DFT results

Crystal, Space group, System, Theory, Remark, Result
reaction Mo(acac)3(g) + 9/2 HCHO(g) → Mo(s) + 9/2 C2H2(g) + 21/2 CO(g) + 21/2 H2(g), -, acac: acetylacetonate, RPBE//rev-vdW-DF2, "this method missed its lab check, putting depositions too far uphill", electronic reaction energy 19.98 eV; reaction free energy with each gas at 1 bar (200 °C) 3.49 eV; reaction free energy with each gas at 1 bar (300 °C) 0.65 eV; reaction free energy with each gas at 1 bar (400 °C) -2.20 eV
"a rearranged form of amorphous Si3N4 with NH2 and NH, after adsorbing 0.9 HF per nm²", -, 1.16 nm² cell, r2SCAN+rVV10, "a rebuilt layer, which a real surface needn't reach; one patch of a glass that a learned potential made", highest occupied level of the slab's upper half (relative to vacuum) -4.89 eV; lowest unoccupied level of the slab's upper half (relative to vacuum) -0.77 eV
Si DB backed by three Si atoms near the Si(001)/HfO₂ interface, -, "0.7 Å into the Si from interface 2, the lower (001) face of Si against HfO2, total charge 0, reaction: Si• + H2 → Si-H + H", LC-ωPBE + transition-state theory with a kT/h prefactor, "one path at one site in one model; the bonds that change differ from those named; the released atom ends up bonded, not free; the same calculation in HSE06 missed its lab check", log10 of the zero-point-corrected forward rate per second (at 125 °C) 3.6; log10 of the zero-point-corrected forward rate per second (at 400 °C) 7.6; log10 of the zero-point-corrected reverse rate per second (at 125 °C) 3.9; log10 of the zero-point-corrected reverse rate per second (at 400 °C) 7.8
adsorbate-free Ru(0001), -, "reaction WF4* → WF3* + F* (further dissociation; following WF6 → WF5* + F* and then WF5* → WF4* + F*; the grafted W is bonded to three Ru of the surface), 1.01 nm² cell", r2SCAN+rVV10, not checked against measurements, "reaction energy 0.89 eV; reaction energy (to the product, at the best site found) 0.67 eV"
third transition state in the aqueous cleavage of the Ge-O bond of GeCl(OH)2-OGeH3 (a cluster model of GeO2) by H2O2 (keeping its O-O bond), -, "3 further explicit waters, etchant at 1 mol/L, associative path; at this point: Ge-O breaks", B3LYP-D4/C-PCM, -, Ge-O distance (bond to the leaving group) 2.545 Å; magnitude of the imaginary frequency 66 cm-1
"magnesium- and zirconium-codoped wurtzite GaN, with 8.33% and 8.33% of cation sites occupied, respectively", -, "(0001) film at -2% biaxial strain, one quasi-random Ga40Mg4Zr4N48 cell", r2SCAN+rVV10, -, mean Born effective charge of Ga (perpendicular to c) 2.63 e; mean Born effective charge of Ga (along c) 2.79 e; mean Born effective charge of Mg (perpendicular to c) 1.87 e; mean Born effective charge of Mg (along c) 2.07 e; mean Born effective charge of Zr (perpendicular to c) 3.89 e; mean Born effective charge of Zr (along c) 4.17 e
InP (indium phosphide), -, "substitutional tin impurity at the indium site, charge +1, no free-carrier scattering, 1e20 defects/cm³", PBEsol (partly with r2SCAN force constants) + T-matrix and Boltzmann transport, the same calculation in r2SCAN missed its lab check on dopants that give free carriers; the defect's scattering is probably a little low, mean phonon-defect scattering rate (0.5 THz) 0.0045 ns⁻¹; mean phonon-defect scattering rate (1 THz) 0.096 ns⁻¹; mean phonon-defect scattering rate (1.5 THz) 2.3 ns⁻¹; mean phonon-defect scattering rate (2 THz) 18 ns⁻¹; mean phonon-defect scattering rate (3 THz) 6.7 ns⁻¹
aniline adsorbed on bare α-Al2O3(0001), -, "coverage 0.73 per nm², intact", r2SCAN+rVV10, -, shortest bond from adsorbate N to surface Al 2.03 Å; largest change in C-N bond length on adsorption 0.054 Å; largest change in C-C bond length on adsorption 0.013 Å; largest change in N-H bond length on adsorption 0.010 Å
(311) twin boundary in rutile SnO2, -, -, r2SCAN meta-GGA, "from thin grains and few k-points, so it can be tenths of an eV off", highest occupied level relative to the bulk valence band maximum 0.24 eV; lowest empty level relative to the bulk conduction band minimum -0.03 eV
splitting of chemisorbed W(CH₃NCH₂) into a tungsten adatom and adsorbed CH₃NCH₂ on W(110), -, -, optB88-vdW//rev-vdW-DF2, this method puts whole depositions too far uphill, reaction energy (each species adsorbed separately) -0.32 eV
4-atom Ru cluster on the TiN(111) surface terminated with a monolayer of NH substituting for the next N layer, -, unreacted with the surface, RPBE, the same calculation in r2SCAN+rVV10 missed its lab check; rests on an intact structure that is metastable against reacting with the surface; an idealized termination; the flat form isn't level, energy of the heaped or upright form less the flat-lying form -2.57 eV
dipolar dissociation (DD) channel e⁻ + Cu(OAc)₂ → [OAc]⁻ + [Cu(OAc)]⁺ + e⁻ (gas phase), -, -, r2SCAN-D4//ωB97X-D3(BJ), not checked against measurements, thermochemical threshold energy at 0 K 8.99 eV
TiC (titanium carbide), "Fm-3m, no. 225", "boron interstitial, under 1 bar each of B2H6 and H2, if no compound forms", RPBE on rescaled r2SCAN geometries, not checked against measurements, log10 of the solubility in B atoms per host atom (100 °C) -18.2; log10 of the solubility in B atoms per host atom (400 °C) -7.9; log10 of the solubility in B atoms per host atom (800 °C) -3.0
amorphous phase of In-Ga-Zn-O with 1:2:1 cation stoichiometry, -, "Zn atom (neighbours O at 1.89, 1.90, 1.93 and 2.10 Å; nearest metal Ga at 3.06 Å; 4.76 Å from the defect) at an O vacancy (charge +1; the missing O was bonded to 1 In, 1 Ga and 1 Zn; nearest metals In at 1.9 Å, Zn at 2.0 Å, Ga at 2.6 Å, Ga at 3.7 Å and Ga at 3.9 Å)", LAK on r2SCAN geometries, not checked against measurements; a learned potential made the glass; the isotropic part lacks core polarization; this form is never the stable one in HSE06, isotropic ⁶⁷Zn hyperfine coupling 5.7 MHz; principal ⁶⁷Zn hyperfine value (smallest in size) 4.8 MHz; principal ⁶⁷Zn hyperfine value (middle in size) 5.4 MHz; principal ⁶⁷Zn hyperfine value (largest in size) 7.0 MHz
MgO (magnesium oxide), -, "oxygen vacancies, neutral, 1e20 defects/cm³", HSE06 (partly with r2SCAN force constants) + T-matrix and Boltzmann transport, the same calculation in r2SCAN missed its lab check; the change in the bonds probably reaches beyond the atoms calculated; a lower structure may have been missed; this charge state may not be the stable one, lattice thermal conductivity at 300 K (free paths limited by boundaries to 20 nm) 18.6 W/(m K); lattice thermal conductivity at 300 K (free paths limited by boundaries to 100 nm) 30.5 W/(m K); lattice thermal conductivity at 300 K (free paths limited by boundaries to 1000 nm) 41.8 W/(m K)
"Pca2₁ HfO₂ with Ce on 12.5% of the cation sites, clustered on neighbouring sites", -, "stress-free, Hf28Ce4O64 cell, single domain, axis 1 the long one and 3 along the polarization as counted from fluorite", r2SCAN meta-GGA, not checked against measurements, "piezoelectric constant d33 -2.0 pm/V; piezoelectric constant d31 -3.9 pm/V; piezoelectric constant d32 -1.6 pm/V; piezoelectric constant d15 -2.9 pm/V; piezoelectric constant d24 6.7 pm/V; piezoelectric constant d33,f of a clamped film (along c) -3.62 pm/V"
N occupying the oxygen site in amorphous 10:1:1 In-Ga-Zn oxide, -, mean over 3 sites with 3 In around the replaced O, HSE06 hybrid DFT, "a learned potential made the glass; not checked against measurements, and a related check on crystals missed; a single hole may be bound too weakly", effective correlation energy U 0.57 eV
"Ba–Tl pair (neutral atoms, isolated)", -, "lowest electronic state found, relative to the separate atoms", scalar-relativistic Hartree-Fock, not checked against measurements, interaction energy (0.4 Å apart) 9436.1 eV; interaction energy (0.45 Å apart) 6637.8 eV; interaction energy (0.5 Å apart) 4830.7 eV; interaction energy (0.6 Å apart) 2702.2 eV; interaction energy (0.7 Å apart) 1575.4 eV; interaction energy (0.8 Å apart) 969.9 eV
GaN (gallium nitride), -, "hydrogen interstitial paired with a gallium-site vacancy, charge 0, spin 1, about Cs symmetry, nucleus: H with 1 N at 1.03 Å, part of the defect, 2.73 Å from the atom with the most spin", HSE06 hybrid DFT, -, isotropic ¹H hyperfine coupling a 0.56 MHz; axial ¹H hyperfine coupling b (A∥ = a + 2b) -1.62 MHz; net spin on the atom (in its Voronoi cell) 0.010 electrons
layer of adsorbed NO on aluminum-terminated Al₃Ta (110), -, 1.4 nm² cell, rev-vdW-DF2, not checked against measurements; at best metastable in rev-vdW-DF2, mean adsorption energy per adsorbate (negative if bound) (2.9 per nm²) -2.61 eV
electron-induced dipolar dissociation of gaseous RuO₂(OH)₂ into O⁻ and RuO(OH)₂⁺, -, -, B2GP-PLYP-D3(BJ)//ωB97X-D3(BJ), not checked against measurements; spin-contaminated, thermochemical threshold energy at 0 K 12.62 eV
gas-phase dissociative electron attachment e⁻ + RuCpEt(CO) → RuEt(CO)⁻ + Cp, -, -, r2SCAN-D4//ωB97X-D3(BJ), not checked against measurements; a ground state's spin is unsure, thermochemical threshold energy at 0 K 3.04 eV
gas-phase reaction YCp3(NH2Me) → YCp3 + MeNH2, -, -, r2SCAN-D4//PBE0-D3(BJ), not checked against measurements, bond dissociation enthalpy at 298 K 83.1 kJ/mol
amorphous gallium zinc oxide with an atomic Ga:Zn ratio of 1:1, -, "Ga atom (bonded to 5 O at 1.87 to 2.09 Å), defect-free, quenched sample 2", HSE06 on r2SCAN geometries, such values missed their lab check; a learned potential made the glass, quadrupole coupling C_Q of ⁷¹Ga -24.7 MHz